Computed values

| compound | symmetry | case | method | remark | result |
|---|---|---|---|---|---|
| hexagonal GaN | - | F at an interstitial site adjacent to Ga-site Fe (F_i–Fe_Ga), net spin moment: 3 μB for charge +1, 4 μB for charge 0, metastable defect configuration for charge 0 | DD-r2SCAN | the same atoms are lower as another defect; may be a broken-symmetry spin state; the pair isn't bound at some charges; such values missed their lab check | vertical emission energy for radiative electron capture at charge state +1 2.48 eV; E_abs for hole photoemission to the valence band from q = +1 (vertical) 1.21 eV |
| β-N4Si3 | - | Ta at an interstitial site (Ta_i), net spin moment: 1 μB for charge 0, 0 μB for charge -1, metastable defect configuration for charge -1 | HISS | one charge is never the lowest (negative U); such values missed their lab check | vertical emission energy for radiative electron capture at charge state 0 0.15 eV; vertical electron photoionization energy of the defect in charge state -1 1.12 eV; Eem for hole capture at q = -1 (vertical, if radiative) 5.50 eV; E_abs for hole photoemission to the valence band from q = 0 (vertical) 6.47 eV |
| alpha-quartz GeO2 | P3121 | Ge-site Y (Y_Ge), total spin moment of 1 μB in the 0 charge state and 0 μB in the -1 charge state | HISS | the same atoms are lower as another defect; such values missed their lab check | vertical emission energy for radiative electron capture at charge state 0 2.25 eV; vertical electron photoionization energy of the defect in charge state -1 5.91 eV; Eem for hole capture at q = -1 (vertical, if radiative) 1.00 eV; E_abs for hole photoemission to the valence band from q = 0 (vertical) 4.67 eV |
| monoclinic HfO2 | P21/c | W at an interstitial site (W_i), total spin moment of 0 μB in the 0 charge state and 1 μB in the -1 charge state | r²SCAN | the spin is unsure; a lower electronic state was found; the host also self-traps holes; such energies were too low in their lab check | Eem for hole capture at q = -1 (vertical, if radiative) 3.25 eV |